bare (111)-oriented copper surface, I atom (bonded to Hf, and to 3 Cu of the surface; one of 2 alike) of intact adsorbed HfI4, surface coverage 1.14 nm⁻² / RPBE ΔSCF on r2SCAN+rVV10 geometries (remark: its lab check passed, but had no case like this) / core-level I 3d5/2 binding energy (from the Fermi level, calibrated to one measured line): 619.90 eV
hexagonal Si3N4 (P63/m), β-Si3N4 structure, uniaxial compression along [0001], all other stress components relaxed / RPBE (remark: past the first instability in r2SCAN) / true compressive stress (at 12% compressive strain): 77.6 GPa / true compressive stress (at 14% compressive strain): 96.8 GPa / true compressive stress (at 16% compressive strain): 117.6 GPa / true compressive stress (at 18% compressive strain): 140.5 GPa / true compressive stress (at 20% compressive strain): 166.8 GPa / true compressive stress (at 22% compressive strain): 195.3 GPa